Computed values

In3NSb2 in I-4m2, Cd substituting for In (next to 4 Sb), 1 in 15 | r2SCAN+SOC (remark: doubtful: it includes the strain energy of another functional's geometry) | substitution energy E_sub 0.35 eV
CuSn2 in Fm-3m, Ga substituting for Sn, 1 in 16 | DFT-HSE06 (remark: doubtful) | substitution energy E_sub -0.07 eV
H₂MnP₂O₇ in C2/c, silicon incorporated on the phosphorus sublattice, 1/8 substitution | r2SCAN+rVV10 (remark: doubtful: it includes the strain energy of another functional's geometry) | substitution energy E_sub -1.05 eV
Nb₁₀Ga₆C in P3̄1m, tin incorporated on the gallium sublattice, 1/12 substitution | DFT-HSE06 | substitution energy E_sub 0.50 eV